Compound	Space group	Functional	Result
CaAu2Al2	I4/mmm	r2SCAN meta-GGA	hyperbolic bandwidth 0.00 eV; average imaginary part of the interband relative permittivity (800–2500 nm) 30
Li2Ta2O3F6	P3121	r2SCAN shifted to the HSE06 gap	photon energy hν at the 1 per micron onset of direct absorption 5.51 eV; calculated offset of the absorption onset above the band gap 0.01 eV; photon energy hν at the 10 per micron onset of direct absorption 5.57 eV; direct absorption coefficient at 589 nm 0.00 per μm; ideal solar conversion efficiency of a 0.5 micron thick PV cell without phonon-assisted absorption 0.0 %
TlPbHgCl5	C2/c	r2SCAN+rVV10	Bader partial charge averaged over Tl sites 0.78 e; Bader partial charge averaged over Pb sites 1.34 e; Bader partial charge averaged over Hg sites 0.90 e; Bader partial charge averaged over Cl sites -0.61 e
YO(NO3) (yttrium oxynitrate)	Pcca	r2SCAN+rVV10	bulk elastic modulus 66 GPa